Compound	Symmetry	System	Theory	Remark	Result
FeCuCaGe$_2$	I-4m2, no. 119	(001) in-plane biaxial strain of -2.4%	MN15-L	not the ground state	electronic density of states near the Fermi level (within about 0.2 eV) 0.451 states/eV per atom; spin polarization near the Fermi level -29.34 %; maximum atom-resolved spin moment 3.074 Bohr magnetons
MgSr$_2$Te$_3$	P-3m1, no. 164	P-3m1 site ordering, fraction of unlike pairs = 17%	WC	doubtful: it includes the strain energy of another functional's geometry	ΔE relative to the P-3m1 ordered structure (33% unlike pairs) 3.817 meV atom⁻¹
Ti2NbSiGe5	C2	at 4 GPa	DFT-HSE06	-	calculated electronic band gap 0.00 eV
C$_2$H$_{18}$CdN$_2$O$_{12}$S$_2$	P-1, no. 2	(001) in-plane biaxial strain of +0.8%	HSE06+D3	-	calculated minimum direct energy gap 6.772 eV
Ca4ZnPb2	R-3m	on the lattice of Ca4HgPb2	N12	-	G$_H$ 19.00 GPa; isotropic Young's modulus in the Voigt–Reuss–Hill (VRH) scheme 46.29 GPa; elastic constant C$_{11}$ 53.78 GPa; elastic constant C$_{12}$ 15.83 GPa; elastic constant C$_{13}$ 12.67 GPa; elastic constant C$_{33}$ 56.68 GPa
RuSmGe	P4/nmm, no. 129	in the SmFeGe lattice	DFT-PBEsol	-	average nearest-neighbor distance ⟨d$_{NN}$⟩ 2.641 Å; average of the 4 shortest interatomic distances from the Ru site 2.450 Å
NaMgAsO4	I-4	-	HSEsol	-	calculated minimum direct energy gap 5.993 eV
NiVSi	Pnma, no. 62	(010) in-plane biaxial strain of -2%	BLYP	-	electronic density of states near the Fermi level (within about 0.4 eV) 0.815 states/eV per atom